Simulation summary

1. Pt2 Sc1 Zn1 in I-4m2: DFT (r2SCAN) N(E) within ~0.2 eV of E_F 0.321 states/eV per atom, mean Fermi speed 6.109 10⁵ m/s
2. La1 Mg1 Y1 in I4mm: DFT (r2SCAN) N(E) within ~0.2 eV of E_F 1.225 states/eV per atom, mean Fermi speed 2.178 10⁵ m/s
3. Mo4 Ni1 Ta5 in P4/mmm, (101) surface, 9.4 Å film: hybrid DFT (HSE06) N(E) within ~0.2 eV of E_F 0.689 states/eV per atom
4. TiAl (titanium aluminide) in Pmma, (010) surface, 9.7 Å film: mBEEF N(E) within ~0.2 eV of E_F 1.043 states/eV per atom
5. Cu5 Sb1 in C2/m, (010) surface, 5.6 Å film: DFT (r2SCAN) N(E) within ~0.2 eV of E_F 0.306 states/eV per atom
6. Ru2CuAl3 in P4/mmm: hybrid DFT (HSE06) N(E) within ~0.2 eV of E_F 0.212 states/eV per atom
7. In5NP2Sb2 in R3m: DFT (PBEsol) N(E) within ~0.2 eV of E_F 0.121 states/eV per atom
8. Co1 In1 Ni1 Sb1 in P2_1, (100) surface, 14.6 Å film: DFT (PBEsol) N(E) within ~0.2 eV of E_F 0.686 states/eV per atom
9. La3Ag2Al4, (001) film, about 8 Å thick (on the ordered crystal's own axes), with Mg for the outermost Al: DFT (PBEsol) N(E) within ~0.2 eV of E_F 1.012 states/eV per atom
10. Cu1 Ir2 Ta1 in I4/mmm: hybrid DFT (HSE06) N(E) within ~0.2 eV of E_F 0.330 states/eV per atom, mean Fermi speed 7.731 10⁵ m/s
11. Mo1 V6 in C2/m: hybrid DFT (HSE06) N(E) within ~0.2 eV of E_F 1.084 states/eV per atom
12. Bi1 Co1 Cu1 Sn1 in P3m1, (11-20) surface, 6.1 Å film: DFT (PBEsol) N(E) within ~0.2 eV of E_F 0.851 states/eV per atom
13. Hf2 Ni1 Ti1 in P4/mmm, (110) surface, 11.0 Å film: SG4 N(E) within ~0.2 eV of E_F 1.158 states/eV per atom
14. Ag1 Au8 in I4/mmm, (110) surface, 12.2 Å film: r2SCAN+SOC N(E) within ~0.2 eV of E_F 0.310 states/eV per atom
15. Pd3AuZn4 in P4/mmm: BEEF-vdW N(E) within ~0.2 eV of E_F 0.293 states/eV per atom
16. Co1 V11 in Immm, (001) surface, 12.3 Å film: DFT (r2SCAN) N(E) within ~0.2 eV of E_F 1.228 states/eV per atom
17. Pt1 Ta4 in I4/m, (100) surface, 10.6 Å film: r2SCAN+D3(BJ)+SOC N(E) within ~0.2 eV of E_F 0.741 states/eV per atom
18. Au1 Cu1 In1, film, in (001) orientation,, about 14 Å thick (on the ordered crystal's own axes): hybrid DFT (HSE06) N(E) within ~0.2 eV of E_F 0.253 states/eV per atom
19. AuCu4 in I4/mmm: MS0 N(E) within ~0.2 eV of E_F 0.292 states/eV per atom
20. In2 Ni1 Y1 in Cmcm: mBEEF N(E) within ~0.2 eV of E_F 0.447 states/eV per atom
21. Sn3 Sr1 Ti1 in P6_3/mmc, (11-20) surface, 10.4 Å film: vdW-DF-cx N(E) within ~0.2 eV of E_F 0.746 states/eV per atom
22. B1 Co2 Ge1 Y1 in I4mm: HSE12 N(E) within ~0.2 eV of E_F 0.286 states/eV per atom
23. Al1 Cu2 Ni1 in R3m, (11-20) surface, 7.9 Å film: DFT (PBEsol) N(E) within ~0.2 eV of E_F 0.529 states/eV per atom
24. Ti5Ru3 in P4/mmm, (110) surface, 4.3 Å film: HISS N(E) within ~0.2 eV of E_F 0.735 states/eV per atom
25. BaSr2Zn in P4/mmm: r2SCAN+SOC N(E) within ~0.2 eV of E_F 1.097 states/eV per atom, mean Fermi speed 3.203 10⁵ m/s
26. Zr3Pt2PdZn3 in P-62m: DFT-LDA N(E) within ~0.2 eV of E_F 0.661 states/eV per atom
27. ordered Ta0.8Nb0.2Ir in P4/mmm, (110) surface, 8.1 Å film: r2SCAN+SOC (remark: doubtful) N(E) within ~0.2 eV of E_F 0.875 states/eV per atom
28. In4 Mg1 Sr5 in P4/mmm, (110) surface, 8.6 Å film: DFT (r2SCAN) N(E) within ~0.2 eV of E_F 0.791 states/eV per atom
29. MgZrSb in I4/mmm: rev-vdW-DF2 N(E) within ~0.2 eV of E_F 0.469 states/eV per atom
30. Ag1 Ni1 Pt4 in P4/mmm, (101) surface, 10.7 Å film: HISS N(E) within ~0.2 eV of E_F 0.316 states/eV per atom, spin polarization near E_F -8.51 %, largest single-site spin moment (m_max) 1.538 Bohr magnetons
31. hexagonal palladium monotelluride, (10-10) surface, 10.8 Å film: DFT (r2SCAN) N(E) within ~0.2 eV of E_F 0.457 states/eV per atom
32. Au1 Mg6 Zn1 in I4/mmm, (100) surface, 4.6 Å film: vdW-DF-C09 N(E) within ~0.2 eV of E_F 0.402 states/eV per atom